| Formula | Space group | Case | Theory | Remark | Electron effective mass [m0] | experiment |
|---|---|---|---|---|---|---|
| InSiO3 | P-31m | on the lattice of InGeO3 | r2SCAN | - | 0.28 | - |
| AlB₃Ga₄P₈ | Pmm2 | - | TASK | - | 0.34 | - |
| Hg₂MgS₃ | Cc | - | PBEsol | - | 0.09 | - |
| C₄H₁₀N₄O₂ | P2₁/c | - | r2SCAN+D3(BJ)-ATM | - | 2.63 | - |
| Ca₂S₆SnZr | P2₁/c | under biaxial strain of +0.8% in the (001) plane | r2SCAN | - | 0.50 | - |
| Al₄As₄InN | Imm2 | - | r2SCAN | - | 0.13 | - |
| C₁₂H₁₂N₂Te₂ | P1̄ | - | GLLB-SC | - | 1.33 | - |
| Ba₂LaO₆Sb | R3̄ | under biaxial strain of -1% in the (0001) plane | LDA | - | 0.62 | - |
| As₂GeO₇ | P6₃/m | in the unit cell of SiAs₂O₇ | r2SCAN | - | 0.45 | - |
| Al₂Cd₃S₅Se | R3 | - | AK13 | - | 0.42 | - |
| ordered MgS₀.₂₅Se₀.₇₅ | Amm2 | - | PBEsol | - | 0.20 | - |
| GeLi₂RaSe₄ | I4̄2m | ε_[100] = -0.8%, uniaxial | r2SCAN | - | 0.42 | - |
| CClN | Pmmn | on the lattice of CBrN | rev-vdW-DF2 | - | 0.79 | - |
| Al₃As₆In₄P | R3m | - | r2SCAN-L | - | 0.07 | - |
| IGZO | R3m | under biaxial strain of +3% in the (112̄0) plane | GAM | - | 0.17 | unstrained InGaZnO4 (amorphous): electron mass 0.34 m_e |
| C₆H₁₂Se₂ | P1̄ | pressurized to 1.5 GPa | rVV10 | - | 2.25 | - |
| Cd₅MgS₆ | C222 | - | PBEsol | - | 0.15 | - |
| ordered Cs₁.₅Na₀.₅S | P4̄m2 | - | r2SCAN | - | 0.37 | - |
| BrCdCl₂Rb | P4/mmm | ε_[001] = -1%, uniaxial | HSE06 | - | 0.24 | - |
| GaInSe₃TeZn | P1 | P1 configuration, 67% heteroatomic pairs | EV93 | - | 0.19 | - |
| lanthanum zirconate pyrochlore | - | - | PBEsol | - | 0.98 | - |
| C₅H₄N₂O₂ | P2₁/m | pressurized to 3 GPa | HISS | - | 2.34 | - |
| CrO₈RbSe₂ | P3̄ | in the unit cell of RbCrS₂O₈ | r2SCAN | - | 2.79 | - |
| alpha-bismuth telluride | - | ε_[0001] = +1.6%, uniaxial | rVV10 | - | 0.09 | unstrained Bi2Te3 (tetradymite, R-3m): electron mass 0.58 m_e (density-of-states) |
| PtS₄Sn | P4̄m2 | - | PBEsol | - | 0.55 | - |
| akimotoite (magnesium metasilicate) | - | ε_[11̄00] = -4.5%, uniaxial | GLLB-SC | - | 0.45 | - |
| BeS | P-3m1 | - | M06-SX | - | 0.51 | - |
| C14H12N2S4 | P-1 | at 2 GPa | TASK | doubtful | 2.23 | - |
| AsB₂P | R3m | under biaxial strain of -1.2% in the (101̄0) plane | r2SCAN-L | - | 0.31 | - |
| Cu₂KRb₃Sb₂ | Pm | ε_[100] = -1.2%, uniaxial | PBEsol | doubtful: the cells may differ in a second way, such as a distortion that only some of them made, so their differences needn't come from the stated change | 0.41 | - |
| BrPPbSr | R3m | +1.5% axial strain along [11̄00] at fixed cross-section | rev-vdW-DF2 | - | 0.28 | - |
| BaLaNiO₆Sb | Cm | - | r2SCAN | doubtful | 1.06 | - |